Calculated properties

We ran r2SCAN+rVV10 shifted to the HSE06 gap on Li2HfBr6 in P-31m and found that its long-wavelength refractive index is 1.96, its optical dielectric constant is 3.83, its refractive index at a wavelength of 589 nm is 2.01, its optical anisotropy Δn in the long-wavelength limit is 0.017, its birefringence at 589 nm is 0.017 and its Abbe coefficient is 22.
We ran r2SCAN shifted to the HSE06 gap on BiInF4 in I4_1/amd and found that its long-wavelength refractive index is 1.96, its optical dielectric constant is 3.84, its refractive index at a wavelength of 589 nm is 2.05, its optical anisotropy Δn in the long-wavelength limit is 0.020, its birefringence at 589 nm is 0.035 and its Abbe coefficient is 13.
We ran r2SCAN shifted to the HSE06 gap on As2Te2O9 in Cc and found that its long-wavelength refractive index is 1.98, its optical dielectric constant is 3.90, its refractive index at a wavelength of 589 nm is 2.03, its optical anisotropy Δn in the long-wavelength limit is 0.100, its birefringence at 589 nm is 0.115 and its Abbe coefficient is 27.
We ran r2SCAN+rVV10 shifted to the HSE06 gap on Rb3Sm2ErTe6 in C2/m and found that its long-wavelength refractive index is 2.48, its optical dielectric constant is 6.14, its refractive index at a wavelength of 589 nm is 2.78, its optical anisotropy Δn in the long-wavelength limit is 0.161, its birefringence at 589 nm is 0.296 and its photon energy hν at the 1 per micron onset of direct absorption is 2.79 eV.